First-principles data

Within hybrid DFT (HSE06), the (010) surface of C4H8Li2O8 in No. 2 (outermost layer a half-occupied layer of H, subsurface a half-occupied layer of Li, O, a half-occupied layer of H and O, from the bulk band edges) is found to have a VBM depth below vacuum of 6.57 eV. The (10-11) surface of ScAlTeO6 in No. 163 (outermost layer a half-occupied layer of ScO2, subsurface Al, from the bulk band edges) was studied in DFT (r2SCAN), where its VBM depth below vacuum equals 7.10 eV. The (100) surface of Sr2Sn in No. 62 (outermost layer Sr, subsurface Sr, from the bulk band edges) was studied in DFT (r2SCAN), where its VBM depth below vacuum equals 2.27 eV. Within hybrid DFT (HSE06), the (10-2) surface of Na3GaS3 in No. 14 (outermost layer Na, subsurface Na, from the bulk band edges) is found to have a VBM depth below vacuum of 5.22 eV. The (20-1) surface of CrBr2 in No. 12 (outermost layer Br, subsurface Cr, from the bulk band edges) was studied in r²SCAN+U+rVV10, where its VBM depth below vacuum equals 5.79 eV. The (001) surface of La2O2(SO4) in No. 15 (outermost layer La, subsurface O, from the bulk band edges) was studied in hybrid DFT (HSE06), where its VBM depth below vacuum equals 5.91 eV. The (110) surface of MgHg3S4 in P-43m (ending in MgHgS2 over Hg2S2, from the bulk band edges) was studied in hybrid DFT (HSE06), where its VBM depth below vacuum equals 6.33 eV. Within DFT (r2SCAN), the (110) surface of SrHfO3 in No. 63 (outermost layer 2 O, subsurface O, from the bulk band edges) is found to have a VBM depth below vacuum of 6.44 eV. Within r²SCAN+rVV10, the (001) surface of ordered Mg0.5Cd0.5Te0.25Se0.75 in No. 5 (outermost layer a half-occupied layer of Te, subsurface Cd, from the bulk band edges) is found to have a VBM depth below vacuum of 6.70 eV. The (110) surface of LuAsO4 in I41/amd (ending in 2 O over LuAs, from the bulk band edges) was studied in DFT (r2SCAN), where its VBM depth below vacuum equals 8.56 eV. Within r²SCAN+U+rVV10, the (011) surface of C14H28CoN2O12 in No. 2 (outermost layer HO2, subsurface H, from the bulk band edges) is found to have a VBM depth below vacuum of 6.16 eV. Within hybrid DFT (HSE06), the (11-1) surface of C16H14CaN2O4 in C2/c (ending in O (out of COH2) over H, half a plane of H, CH2 (out of COH2) and C3OH, from the bulk band edges) is found to have a VBM depth below vacuum of 6.23 eV. Within hybrid DFT (HSE06), the (110) surface of Al2Te2Se in No. 44 (outermost layer Te, subsurface Al, from the bulk band edges) is found to have a VBM depth below vacuum of 6.27 eV. Within hybrid DFT (HSE06), the (101) surface of BaCu2O2 in No. 141 (outermost layer a half-occupied layer of Cu, subsurface BaO, from the bulk band edges) is found to have a VBM depth below vacuum of 3.32 eV. Within r²SCAN+rVV10, the (110) surface of AsSe2 in No. 12 (outermost layer As, subsurface AsSe, from the bulk band edges) is found to have a VBM depth below vacuum of 4.96 eV. The (010) surface of Zr2WO4(PO4)2 in Pbcn (ending in 2 O over 2 O (out of WO2), W (out of WO2) and 2 P, from the bulk band edges) was studied in DFT (r2SCAN), where its VBM depth below vacuum equals 10.26 eV.